[GGA-PBEsol] In7As2P5 (space group R3m): enthalpy of formation = -0.20 eV/atom
[DFT-LDA] KLiO (space group No. 139) (remark: doubtful): harmonic average of the effective mass of holes over crystal directions = 3.903 mₑ
[r2SCAN meta-GGA] CaPtH2 (space group R-3m): calculated minimum direct energy gap = 1.129 eV
[r2SCAN meta-GGA] L12 Pt3Ga: density = 18.23 g/cm3, average nearest-neighbor distance ⟨d_NN⟩ = 2.763 Å, lattice parameter along the a axis = 3.908 Å, average distance from the Ga site to its 12 nearest neighbors = 2.763 Å [experiment: a = 3.892 Å (γ', AuCu3 type)]
[r2SCAN+D3(BJ)-ATM] CsKNb2O6 (space group No. 160) (remark: doubtful): harmonic average of the effective mass of holes over crystal directions = 1.940 mₑ
[r2SCAN meta-GGA] PdPtGe (space group No. 129): V/N = 15.9 Å^3/atom
[HSE06 hybrid DFT] Hf2NiGa (space group No. 123): V/N = 17.0 Å^3/atom
[LAK] CsPbSb (space group P63mc): V/N = 46.8 Å^3/atom
[SG4] BaCdSe2 (space group No. 194) (remark: without LO-TO splitting): highest optical phonon frequency at Γ = 177 cm⁻¹
[DFT-LDA] Cs3AgBr4 (space group Pm-3m): Debye temperature (elastic) = 124.0 K
[rVV10] Te2As2S (space group R-3m): lowest ω_opt(Γ) (< 0 if imaginary) = 39.59 cm⁻¹
[OFR2] SrHfPt2 (space group No. 123): V/N = 21.0 Å^3/atom
[vdW-DF3-opt1] Nb5Ni (space group Cmmm), at 20 GPa: calculated band gap = 0.00 eV
[MACE-MPA-0+D3(BJ) (machine-learned potential)] In3GaSe4 (space group R3m), -1.6% uniaxial strain along [11-20]: lowest ω_opt(Γ) (< 0 if imaginary) = 17.55 cm⁻¹
[SevenNet-0 (machine-learned potential)] Ca4Sn2Se7S (space group Pm): V/N = 26.5 Å^3/atom
[HSE06 hybrid DFT] FeAl2Si (space group No. 194): lowest ω_opt(Γ) (< 0 if imaginary) = 154.5 cm⁻¹
[PBEsol+SOC] FeCo3Ni2 (space group No. 10): net spin moment = 1.44 Bohr magnetons per atom
[GLLB-SC] ZnSiN2 (space group No. 156): harmonic average of the effective mass of holes over crystal directions = 0.828 mₑ
[GGA-PBEsol] CaScS2 (space group No. 123): (ρλ)_avg over directions = 15.87 10⁻¹⁶ Ω m², ab-plane ρ × λ = 15.55 10⁻¹⁶ Ω m², c-axis resistivity scaling figure of merit (ρ_0λ) = 16.55 10⁻¹⁶ Ω m², VRH Poisson's ratio = 0.221, longitudinal sound speed in the polycrystalline material = 7.007 km/s, S-wave velocity of the polycrystalline material = 4.193 km/s
[OFR2] BaZr2As2 (space group No. 139): enthalpy of formation = -1.02 eV/atom
[r2SCAN meta-GGA] LiPbCl3 (space group No. 6) (remark: without LO-TO splitting): highest optical phonon frequency at Γ = 353 cm⁻¹
[optPBE-vdW] CaPtCuSi2 (space group No. 119): enthalpy of formation = -0.64 eV/atom
[rev-vdW-DF2] Cs2PtCl2Br2 (space group Pmm2), -3% biaxial strain in the (001) plane, other dimensions held: strain-induced change in total energy = 7.307 meV atom⁻¹, average in-plane normal stress (+ tensile, − compressive) = -1.087 GPa
[GGA-PBEsol] Cd2SnZn2Te5 (space group No. 44): enthalpy of formation = -0.27 eV/atom
[rVV10] Ag2ZrCl6 (space group R-3), +2% biaxial strain in the (0001) plane, other dimensions held (remark: without LO-TO splitting): highest optical phonon frequency at Γ = 307 cm⁻¹
[Stillinger-Weber (force field)] CdHg5Se2Te4 (space group Cm): G_VRH = 16.70 GPa, Hill-averaged Young's modulus = 44.61 GPa, VRH Poisson's ratio = 0.336, longitudinal sound speed in the polycrystalline material = 2.947 km/s, S-wave velocity of the polycrystalline material = 1.465 km/s, Debye temperature (elastic) = 154.6 K
[r2SCAN+rVV10] HfCoV2Ge2 (space group No. 107): density of states N(E) averaged over approximately E_F ± 0.4 eV = 0.823 states/eV per atom
[HSE06 hybrid DFT] TiP (space group No. 225), cell parameters taken from AlP: calculated band gap = 0.00 eV
[r2SCAN meta-GGA] TaNb2Au6In3 (space group No. 65): lattice parameter along the a axis = 4.302 Å, b-axis lattice constant = 12.85 Å, unit-cell edge length c = 8.033 Å, density = 14.16 g/cm3, average nearest-neighbor distance ⟨d_NN⟩ = 2.899 Å
[HSE06 hybrid DFT] NaSbSe2 (space group No. 166), -0.75% isotropic strain within the (11-20) plane: calculated minimum direct energy gap = 1.423 eV, strain-induced change in total energy = 0.738 meV atom⁻¹, average in-plane normal stress (+ tensile, − compressive) = -0.619 GPa [experiment: unstrained NaSbSe2 (Fm-3m): band gap 1.3 eV (298 K, approximate)]
[MACE-MPA-0 (machine-learned potential)] K2ScRuO6 (space group No. 38): enthalpy of formation = -1.81 eV/atom
[r2SCAN meta-GGA] CaAu2Si (space group No. 166) (remark: doubtful): electrical resistivity at 300 K = 33.9 μΩ-cm